| Crystal | System | Theory | Remark | Result |
|---|---|---|---|---|
| O dangling bond (backed by one Si) with added H near the interface of amorphous SiO2 on monolayer MoS2 | within non-crystalline SiO2, 0.7 Å from interface no. 2 | r2SCAN+rVV10 | one site in one model; includes a wider rearrangement of the stack; the defect moves or rebonds away from this site; a lower structure may be missing; the same calculation in HSE06 missed its lab check | binding energy of H relative to a free H atom (positive if bound), charge state 0 before and after binding 5.14 eV; E_b relative to an isolated H atom (positive if bound), E_F at the valence-band maximum of monolayer MoS2 4.39 eV |
| V_Si plus added H close to the interface between HfO2 and Si(001) | 3.1 Å deep in Si, interface 1, top HfO2/Si(001) interface | DFT (r2SCAN) | one site in one model; includes a wider rearrangement of the stack; the carrier is trapped on other atoms nearby; the passivant doesn't stay bonded at the defect; the defect moves or rebonds away from this site; its depth differs with its charge; not checked against measurements | binding energy of H relative to a free H atom (positive if bound), charge state +1 before and after binding 2.65 eV |